{"formula": "HfSiO4", "sg": "I41/amd", "case": "La on Hf's site next to Y on Hf's site, charge 0, spin 1, about C1 symmetry, nucleus: O with 1 Si at 1.60 Å, 1 Y at 2.29 Å and 1 La at 2.38 Å, 5.39 Å from the atom with the most spin", "xc": "DD-PBE0 on HSE06 geometries", "remark": "the defect's images may have set the spin's place", "isotropic ¹⁷O HFCC [MHz]": -9.66, "A_dip(¹⁷O) (A∥ = A_iso + 2A_dip) [MHz]": -30.9, "¹⁷O quadrupole coupling constant [MHz]": -6.68, "Voronoi atomic spin population ρ [electrons]": 0.370}
{"formula": "MgO (magnesia)", "case": "Ni substitutional on Mg, charge +1, spin 1/2, about D4h symmetry, nucleus: O with 5 Mg at 2.09 to 2.11 Å and 1 Ni at 2.13 Å, 2.13 Å from the atom with the most spin, mean of 2 alike", "xc": "PBEsol on HSE06 geometries", "isotropic ¹⁷O HFCC [MHz]": -45.6, "A_dip(¹⁷O) (A∥ = A_iso + 2A_dip) [MHz]": -19.2, "¹⁷O quadrupole coupling constant [MHz]": -2.60, "Voronoi atomic spin population ρ [electrons]": 0.116}
{"formula": "alpha-quartz germania", "sg": "P3121", "case": "defect pair of an O vacancy and a Ge vacancy, charge +1, spin 1/2, about C1 symmetry, nucleus: O with 1 O at 1.45 Å and 1 Ge at 1.81 Å, part of the defect, 2.82 Å from the atom with the most spin", "xc": "r2SCAN on HSE06 geometries", "remark": "in a test radical the isotropic part was over 25% off the all-electron value", "isotropic ¹⁷O HFCC [MHz]": -10.6, "A_dip(¹⁷O) (A∥ = A_iso + 2A_dip) [MHz]": -4.91}
{"formula": "alpha-aluminum oxide", "sg": "R-3c", "case": "Nb substitutional on Al, charge -1, spin 3/2, about C3 symmetry, nucleus: O with 4 Al at 1.85 to 2.00 Å, 3.23 Å from the atom with the most spin, mean of 3 alike", "xc": "PBEsol on HSE06 geometries", "isotropic ¹⁷O HFCC [MHz]": -1.54, "A_dip(¹⁷O) (A∥ = A_iso + 2A_dip) [MHz]": -0.47, "¹⁷O quadrupole coupling constant [MHz]": 2.13, "Voronoi atomic spin population ρ [electrons]": 0.015}
{"formula": "c-indium(III) oxide", "case": "defect pair of a N substitutional on O and a Ga substitutional on In, charge +2, spin 1/2, on the In site with 6 O at a mean 2.19 Å, about C1 symmetry, nucleus: O with 1 Ga at 2.05 Å and 3 In at 2.16 to 2.20 Å, 2.92 Å from the atom with the most spin", "xc": "DD-PBE0 on HSE06 geometries", "isotropic ¹⁷O HFCC [MHz]": -7.84, "A_dip(¹⁷O) (A∥ = A_iso + 2A_dip) [MHz]": -3.36, "¹⁷O quadrupole coupling constant [MHz]": -1.60, "Voronoi atomic spin population ρ [electrons]": 0.019}
{"formula": "monoclinic hafnia", "sg": "P21/c", "case": "defect pair of the Li interstitial and a N substitutional on O, charge +1, spin 1/2, on the O site with 3 Hf at a mean 2.08 Å, about C1 symmetry, nucleus: O with 3 Hf at 2.07 to 2.15 Å and 1 Li at 2.27 Å, 2.67 Å from the atom with the most spin", "xc": "r2SCAN on HSE06 geometries", "remark": "this charge is never the stable one; in a test radical the isotropic part was over 25% off the all-electron value", "isotropic ¹⁷O HFCC [MHz]": -16.3, "A_dip(¹⁷O) (A∥ = A_iso + 2A_dip) [MHz]": -7.27}
{"formula": "β-gallium(III) oxide", "case": "Ga vacancy, charge +1, spin 1, on the Ga site with 4 O at a mean 1.84 Å, about C1 symmetry, nucleus: O with 1 O at 1.31 Å and 1 Ga at 2.17 Å, 6.62 Å from the atom with the most spin", "xc": "DD-PBE0 on HSE06 geometries", "remark": "a lower, rearranged state exists; the state is in doubt", "isotropic ¹⁷O HFCC [MHz]": -26.6, "A_dip(¹⁷O) (A∥ = A_iso + 2A_dip) [MHz]": -50.5, "¹⁷O quadrupole coupling constant [MHz]": 16.0, "Voronoi atomic spin population ρ [electrons]": 0.584}
{"formula": "InGaZnO4", "sg": "P2/m", "case": "Li on Zn's site next to W on In's site, Ga and Zn ordered in rows, charge +1, spin 1/2, on the In site with 6 O at a mean 2.19 Å, about C1 symmetry, nucleus: O with 1 W at 2.04 Å, 1 Zn at 2.05 Å and 2 In at 2.19 to 2.24 Å, 2.04 Å from the atom with the most spin", "xc": "DD-PBE0 on HSE06 geometries", "remark": "sensitive to the k-mesh", "isotropic ¹⁷O HFCC [MHz]": -5.06, "A_dip(¹⁷O) (A∥ = A_iso + 2A_dip) [MHz]": -4.89, "¹⁷O quadrupole coupling constant [MHz]": -1.12, "Voronoi atomic spin population ρ [electrons]": 0.043}
{"formula": "monoclinic zirconium dioxide", "sg": "P21/c", "case": "Ir substitutional on Zr, charge +1, spin 1, about C1 symmetry, nucleus: O with 1 Ir at 2.05 Å and 3 Zr at 2.22 to 2.52 Å, 2.05 Å from the atom with the most spin", "xc": "DD-PBE0 on HSE06 geometries", "remark": "the ground state is unsure", "isotropic ¹⁷O HFCC [MHz]": -3.25, "A_dip(¹⁷O) (A∥ = A_iso + 2A_dip) [MHz]": -5.99, "¹⁷O quadrupole coupling constant [MHz]": -4.91, "Voronoi atomic spin population ρ [electrons]": 0.068}
{"formula": "HfZrO4 (HZO)", "sg": "Pc", "case": "defect pair of a Sc substitutional on Hf and a F substitutional on O, polar orthorhombic phase, Hf and Zr in alternate (001) planes, charge +1, spin 1/2, on the O site with 2 Hf and 1 Zr at a mean 2.11 Å, about C1 symmetry, nucleus: O with 2 Zr at 2.06 to 2.15 Å and 1 Hf at 2.13 Å, 2.68 Å from the atom with the most spin", "xc": "HSE06", "remark": "a lower, rearranged state exists", "isotropic ¹⁷O HFCC [MHz]": -5.49, "A_dip(¹⁷O) (A∥ = A_iso + 2A_dip) [MHz]": -6.56, "¹⁷O quadrupole coupling constant [MHz]": 0.93, "η_EFG": 0.84, "Voronoi atomic spin population ρ [electrons]": 0.036, "s-projected spin magnetization within the atom's PAW sphere [electrons]": 0.001}
{"formula": "α-quartz SiO2", "sg": "P3221", "case": "C on Si's site next to Zr on Si's site, charge -1, spin 1/2, about C1 symmetry, nucleus: O with 1 C at 1.31 Å and 1 Zr at 2.00 Å, 1.31 Å from the atom with the most spin", "xc": "PBEsol on HSE06 geometries", "remark": "a lower, rearranged state exists", "isotropic ¹⁷O HFCC [MHz]": -68.4, "A_dip(¹⁷O) (A∥ = A_iso + 2A_dip) [MHz]": -16.1, "¹⁷O quadrupole coupling constant [MHz]": -7.14, "Voronoi atomic spin population ρ [electrons]": 0.102}
{"formula": "ZnO (zinc(II) oxide)", "case": "Tc substitutional on Zn, charge +1, spin 2, about Cs symmetry, nucleus: O with 3 Zn at 2.02 to 2.04 Å and 1 Tc at 2.05 Å, 2.05 Å from the atom with the most spin", "xc": "DD-PBE0 on HSE06 geometries", "isotropic ¹⁷O HFCC [MHz]": -0.52, "A_dip(¹⁷O) (A∥ = A_iso + 2A_dip) [MHz]": 2.15, "¹⁷O quadrupole coupling constant [MHz]": -1.38, "Voronoi atomic spin population ρ [electrons]": 0.102}
{"formula": "rutile TiO2", "sg": "P42/mnm", "case": "Rh on Ti's site, charge 0, spin 1/2, about C2h symmetry, nucleus: O with 1 Rh at 1.95 Å and 2 Ti at 1.98 to 1.99 Å, 1.95 Å from the atom with the most spin, mean of 2 alike", "xc": "DD-PBE0 on HSE06 geometries", "isotropic ¹⁷O HFCC [MHz]": -4.74, "A_dip(¹⁷O) (A∥ = A_iso + 2A_dip) [MHz]": -16.6, "¹⁷O quadrupole coupling constant [MHz]": -4.28, "Voronoi atomic spin population ρ [electrons]": 0.100}
{"formula": "ZrSiO4 (zirconium orthosilicate)", "sg": "I41/amd", "case": "defect pair of an Y substitutional on Zr and a F substitutional on O, charge +1, spin 1/2, about C1 symmetry, nucleus: O with 1 Si at 1.60 Å, 1 Zr at 2.21 Å and 1 Y at 2.33 Å, 2.53 Å from the atom with the most spin", "xc": "PBEsol on HSE06 geometries", "isotropic ¹⁷O HFCC [MHz]": -1.57, "A_dip(¹⁷O) (A∥ = A_iso + 2A_dip) [MHz]": -9.17, "¹⁷O quadrupole coupling constant [MHz]": -2.74, "Voronoi atomic spin population ρ [electrons]": 0.057}